DFT results

compound	symmetry	case	method	average DOS within approximately ±0.4 eV of the Fermi level [states/eV per atom]
tantalum platinum telluride TaPtTe5	P21/m, #11	neutral vacant tantalum site, 28 atoms/cell	rVV10	0.425
intermetallic YPdTl	P31m, #157	thallium-site gold, on 1 of 9 sublattice sites	DFT (r2SCAN)	0.593